We ran r2SCAN+rVV10 on CaLa₄Te₇ [#164] and found that its formation energy from the elements is -1.76 eV per atom.
We ran GGA-PBE on RbAlS₂ [#15] and found that its atomic volume is 29.9 Å³ per atom.
We ran r²SCAN on CaFe6Ga6 [Immm] (remark: the magnetic order is undecided) and found that its maximum atomic magnetic moment μ_max is 2.51 Bohr magnetons, its spontaneous magnetization is 0.00 T, its modulus of the electron spin polarization P(E_F) is 0.0 % and its energy by which FM order is favored over the best competing order is -0.4 meV per magnetic atom.
When CuAlSnSe₄ [#82] is calculated with HSEsol, the calculated E_g^dir is 1.32 eV, the density is 5.16 g/cm³ and the formation energy with respect to competing phases is 23 meV per atom.
When Rb2O2 [Immm] is calculated with HSE, the calculated E_g^dir is 3.47 eV.
We ran GGA-PBE on Be₄Si₂O₇F₂ [#44] and found that its formation energy from the elements is -2.84 eV per atom.
When RbCoO₂ [#84] is calculated with r2SCAN+U, the maximum atomic magnetic moment μ_max is 2.75 Bohr magnetons, the spontaneous magnetization is 0.13 T and the energy by which FM order is favored over the best competing order is -223 meV per magnetic atom.
We ran r²SCAN on SrBeSiO₄ [#173] and found that its net magnetic moment μ is 0.00 μB/atom.
We ran AFQMC on cohesion (with the RPA's size correction) on BaBe₂(BO₃)₂ [#12] and found that its E_coh (AFQMC) is 6.40 eV per atom and its proportion of the cohesion energy arising from correlation effects is 26 %.
When La₂MgAs₂ [#127] is calculated with r²SCAN, the net magnetic moment μ is 0.00 μB/atom.
When VWB₄ [#186] is calculated with r²SCAN, the density is 8.85 g/cm³, the formation energy with respect to competing phases is 33 meV per atom, the cohesive energy (E_coh) is 6.77 eV per atom and the density of states at the Fermi energy is 0.33 per eV per atom.
We ran GGA-PBE on Ag₂MgHfO₄ [#15] and found that its density is 7.18 g/cm³, its formation energy with respect to competing phases is -4 meV per atom and its cohesive energy (E_coh) is 5.19 eV per atom.
We ran r²SCAN on La9Co2N9 [I4/mmm] and found that its maximum atomic magnetic moment μ_max is 1.38 Bohr magnetons, its spontaneous magnetization is 0.00 T, its modulus of the electron spin polarization P(E_F) is 0.0 % and its energy by which FM order is favored over the best competing order is -33 meV per magnetic atom.
When Na2AuP [Cmcm] (start: r²SCAN) is calculated with GW (G0W0 from r2SCAN), the calculated band gap is 0.95 eV.
We ran a learned potential, which relaxed it where DFT didn't on Ti3Ir3Al2 [P63/mcm] and found that its V (MLIP-relaxed) is 15.17 Å³ per atom, its formation energy (MLIP relaxation, no DFT) is -0.755 eV per atom and its MLIP E_hull (MLIP-relaxed structure) is 143 meV per atom.
We ran r2SCAN+U on ZnF₂ [#122] and found that its density is 2.44 g/cm³. When ZnF2 (P42/mnm) is measured, the density is 5 g/cm³ (298 K).
When Mn₃Al₂Si₄ [#5] is calculated with r²SCAN, the formation energy from the elements is -0.22 eV per atom.
When K₂PdCl₆ [#225] is calculated with GGA-PBE, the calculated E_g^dir is 1.21 eV.
When NaB₂F₇ [#15] is calculated with HSE, the calculated band gap is 10.46 eV.
We ran r²SCAN on MnFeGe [#129] and found that its formation energy from the elements is -0.13 eV per atom.
When ZrNiSi [#189] is calculated with r²SCAN, the compression modulus is 170 GPa.
We ran r2SCAN+rVV10 on NaTl₂CoCl₆ [#225] (nonmagnetic calculation) and found that its density is 4.95 g/cm³ and its cohesive energy (E_coh) is 3.16 eV per atom.
When NaSrLaBr₆ [#143] is calculated with r2SCAN+rVV10, the formation energy from the elements is -2.23 eV per atom.
When CdZn₂InTe₄ [#160] is calculated with r²SCAN, the formation energy from the elements is -0.49 eV per atom.